Within r2SCAN, Nb at the symmetric Σ17 [001] tilt grain boundary with (530) boundary plane in bcc Mo (one solute atom per 0.87 nm²) (remark: not checked against measurements) is found to have a FS segregation energy with the solute in its most stable site on either fracture surface, substitutional site in bulk Mo as zero (negative = bound) of -0.20 eV.